WC run on ordered KCl₀.₆Br₀.₄ (R3̄m), +1.2% shear deformation between [0001] and [112̄0] finished: electron effective mass = 0.42 electron masses
DFT (PBEsol) run on FeBiCl (Pmn2₁) finished: density = 7.938 g/cm³, mean distance to the nearest neighbour = 2.462 Å, lattice constant a = 3.374 Å, lattice constant b = 6.247 Å, lattice constant c = 5.960 Å, mean distance from the Cl site to its 3 nearest neighbours = 2.350 Å
DFT (LDA) run on Zr₄Al₃ (P6/mmm) finished: density of states within about 0.2 eV of the Fermi level = 0.533 states/eV per atom
DFT (PBE) run on Co₃PtSi₄ (R3) finished: lowest optical phonon at the zone centre (negative if imaginary) = 114.6 cm⁻¹
PET-OMAD-S (machine-learned potential) run on Ta₄WC₅ (I4/m), under uniaxial strain of +3% in the [001] direction finished: volume = 11.0 Å³ per atom
DFT (PBEsol) run on HfGeSi (Fdd2) finished: volume = 16.6 Å³ per atom
MACE-MPA-0 (machine-learned potential) run on LaLuO₃ (P3m1) finished: lowest optical phonon at the zone centre (negative if imaginary) = 81.35 cm⁻¹
DFT (LDA) run on ordered Cd₀.₅Hg₀.₅Te (P3m1), (0001) plane strained biaxially by -1% finished: energy relative to the unstrained cell = 1.672 meV/atom, mean in-plane stress, positive in tension = -0.807 GPa
SevenNet-l3i5 (machine-learned potential) run on GeZnO₂ (Pmc2₁) (remark: doubtful: it relaxed to a cell whose proportions differ from the given one's by over 8%; without LO-TO splitting) finished: highest zone-center phonon = 625 cm⁻¹
PBE+D3 run on ordered Sn₀.₅Si₀.₅O₂ (Pmma) finished: calculated band gap = 2.39 eV
DFT (r2SCAN) run on CoRhAl₂ (P4/mmm) finished: magnetic moment = 0.09 μB per atom
DFT (PBE) run on IrNi3Ge2Si2 (Pm), +3% biaxial strain in the (001) plane, other dimensions held finished: mean distance to the nearest neighbour = 2.379 Å, shortest distance from Si to its first shell of neighbours = 2.334 Å, longest distance from Si to its first shell of neighbours = 2.866 Å